Calculated properties

When a (210)-oriented PdAl surface in P2$_{1}$3 (outer planes as cut: AlPd/Pd/Al/Al at depths of 0.0/0.2/0.3/0.4 Å) is calculated with r2SCAN+rVV10//rev-vdW-DF2 (remark: not checked against measurements), the WF is 4.80 eV.

When a Cd$_{Ge}$ center in germanium-I (charge -2, no free-carrier scattering, 1e20 defects/cm³, 300 K, relaxation-time approximation) is calculated with PBEsol (partly with r2SCAN force constants) + T-matrix and Boltzmann transport (remark: the same calculation in r2SCAN missed its lab check on dopants that give free carriers; the host's gap nearly or wholly closes in this functional; sensitive to a small gap between the defect's levels), the phonon frequency f_50 at 50% of the accumulated κ$_{ph}$ is 0.92 THz and the cutoff phonon mean free path for 50% accumulation of κ$_{lat}$ is 850 nm.

We ran PBEsol ΔSCF on r2SCAN geometries on interstitial H next to interstitial H in 2H-WSe2 in P63/mmc (2H polytype, at the measured lattice, charge 0, atom: W with 6 Se at 2.50 to 2.53 Å, 4.9 Å from the defect) (remark: such values missed their lab check, which had only other elements) and found that its W 4f core-level shift relative to the perfect crystal is -0.03 eV.

When ZrO$_{2}$ in the polar orthorhombic phase (space group Pca2_1, No. 29) with uncompensated V_O on 3.12% of O sites ((111) film at -2% biaxial strain, Zr32O62 cell, single domain, axis 1 the long one and 3 along the polarization as counted from fluorite) is calculated with r2SCAN+rVV10 (remark: not checked against measurements), the stiffness matrix element C11 is 414 GPa, the stiffness matrix element C22 is 380 GPa, the stiffness matrix element C33 is 318 GPa, the stiffness matrix element C23 is 120 GPa, the stiffness matrix element C13 is 127 GPa and the stiffness matrix element C12 is 179 GPa.

We ran r2SCAN+rVV10 with PBEsol's Born charges and ε∞ on SrTiO$_{3}$ with the perovskite structure ((110) film at +0.5% biaxial strain, space group P1, pseudocubic axes a ≤ b, single domain at 0 K and fixed strain) (remark: this method missed its lab check; functionals disagree on how polar it is; seems to include a switch that may be irreversible; the cell is polar, so this may be a frozen ferroelectric's response; its symmetry isn't settled; omits the quantum motion that keeps real SrTiO3 non-polar) and found that its through-thickness large-signal dielectric constant κ for a ±1 MV/cm field swing is 275, its out-of-plane induced polarization at 1 MV/cm (stiffer sense) is 13.96 μC/cm² and its stored energy density at an out-of-plane field of 1 MV/cm in the stiffer direction is 5.27 J/cm³.

We ran rev-vdW-DF2 on CoCp2 adsorbed on bare Ru(0001) (coverage 0.99 per nm², intact) and found that its minimum C-Ru distance between adsorbate C and surface Ru is 2.33 Å.

We ran transition-state theory on ωB97M-V//r2SCAN+rVV10 on the reaction Si(nPr)(OMe)3 → Si(nPr)(OMe)2* + OMe* (Si(nPr)(OMe)3 = trimethoxy(propyl)silane) on hydroxylated monoclinic ZrO2(-111), with 4.5 bridging OH per nm² (1.33 nm² cell, gas at 10 Pa) (remark: r2SCAN+rVV10 missed its lab check on sticking probabilities; includes a rearrangement of the surface; the product can fall back, so it assumes a further step that takes 1 s; with estimated vibrations) and found that its log10(net TOF / s⁻¹) at 150 °C, without competing reactions is -4.4, its log10(net TOF / s⁻¹) at 250 °C, without competing reactions is -3.6, its log10(net TOF / s⁻¹) at 350 °C, without competing reactions is -4.3 and its log10(net TOF / s⁻¹) at 450 °C, without competing reactions is -6.4.

We ran HSE06 (relaxed in HSE06) on O interstitial defect in amorphous InGaZnO$_{4}$ (at a site where it rests at charge 0 as a peroxide ion, with O bonded to Ga at 1.94 Å, Ga at 2.32 Å, and O bonded to Ga at 1.89 Å, Zn at 2.27 Å, Zn at 2.36 Å) (remark: a learned potential made the glass; not checked against measurements, and a related check on crystals missed; one site in one model) and found that its effective two-electron correlation energy (U_eff) is -1.09 eV.

When wurtzite AlN with 4.17% Sc on the cation sublattice (stress-free, one quasi-random Al46Sc2N48 cell, uniform polarization reversal through the layered hexagonal structure) is calculated with LDA (remark: the same calculation in r2SCAN+rVV10 missed its lab check; real films switch at far lower fields), the intrinsic E$_{c}$ from the steepest slope of the path (forward) is 25.3 MV/cm and the E$_{c}$ (intrinsic, max. path slope, backward) is 25.4 MV/cm.

We ran ωB97M-V/SMD//B3LYP-D4 with no outer waters on the substitution step from [CrO$_{3}$(OH)]⁻ to [CrO$_{3}$F]⁻ in water (HF consumed, H$_{2}$O released) (remark: not checked against measurements, and ωB97M-V/SMD's mean absolute error on binding constants is 8.1 log units) and found that its log10(K$_{eq}$) at T = 25 °C is 5.5 and its standard-state reaction Gibbs free energy (25 °C) is -31.3 kJ/mol.

We ran r2SCAN ΔSCF on an O atom (neighbours Zn at 1.92 Å (which has 4 O), Ga at 1.94 Å (5 O), In at 2.19 Å (5 O), In at 2.35 Å (6 O); 3.21 Å from the defect) at an O vacancy (charge +2; the missing O was bonded to 1 Ga and 2 Zn; nearest metals Zn at 2.4 Å, Ga at 2.5 Å, Zn at 2.7 Å, Zn at 3.0 Å and Zn at 3.4 Å) in amorphous In-Ga-Zn-O (In:Ga:Zn = 5:1:3) (remark: not checked against measurements; a learned potential made the glass; includes a lasting rearrangement of the glass; without the cell's charged background, about 0.2 eV higher per unit of positive charge) and found that its O 1s binding energy relative to the average for oxygen in the defect-free film is 0.26 eV.

When the gas-phase abstraction RhCl(CO)2 + CH3 → Rh(CO)2 + CH3Cl is calculated with r2SCAN-D4//ωB97X-D3(BJ) (remark: the same calculation in ωB97M-V missed its lab check on transition metals' reaction enthalpies), the ΔH$_{rxn}$ at 298 K is 61.7 kJ/mol.